First-principles data

Ti2MnFeRuCu [P4/nmm] by r2SCAN meta-GGA (remark: the magnetic order is undecided) -> largest atomic moment 3.65 μB, lead of parallel spins over the best other order -152 meV per magnetic atom
Mn2AlO2F3 [P-1] by r²SCAN+U -> largest atomic moment 4.26 μB, magnetisation 0.00 T, lead of parallel spins over the best other order -17 meV per magnetic atom